DFT results

According to DFT (r2SCAN), Sr incorporated on the Hf sublattice paired with an O-site vacancy in m-HfO$_2$ (charge state -2, at the O site coordinated by 3 Hf at 2.04–2.14 Å) (remark: such values missed their lab check) has an initial-state O 1s BE shift vs. pristine bulk (one atom, 2.4 Å from defect center) of -0.89 eV, an initial-state O 1s BE shift vs. pristine bulk (one atom, 2.5 Å from defect center) of -1.10 eV, an initial-state O 1s BE shift vs. pristine bulk (one atom, 2.6 Å from defect center) of -0.81 eV, an initial-state O 1s BE shift vs. pristine bulk (one atom, 2.7 Å from defect center) of -0.69 eV, an initial-state O 1s BE shift vs. pristine bulk (one atom, 2.9 Å from defect center) of -0.15 eV and an initial-state O 1s core-level shift (CLS) in binding energy vs. pristine bulk, mean over 2 atoms 3.1 Å from the defect centre of -0.24 eV. At the DFT (r2SCAN) level, Cl on O's site next to La on Zr's site in monoclinic ZrO2 (space group P21/c) (charge 0, on the O site with 3 Zr at 2.05 to 2.16 Å) (remark: such values missed their lab check) shows an initial-state O 1s BE shift vs. pristine bulk (one atom, 3.6 Å from defect center) of 0.19 eV, an initial-state O 1s BE shift vs. pristine bulk (one atom, 3.8 Å from defect center) of 0.07 eV, an initial-state O 1s BE shift vs. pristine bulk (one atom, 3.9 Å from defect center) of -0.16 eV, an initial-state O 1s BE shift vs. pristine bulk (one atom, 4.6 Å from defect center) of 0.20 eV, an initial-state O 1s BE shift vs. pristine bulk (one atom, 4.9 Å from defect center) of 0.41 eV and an initial-state O 1s BE shift vs. pristine bulk (one atom, 5.3 Å from defect center) of -0.18 eV.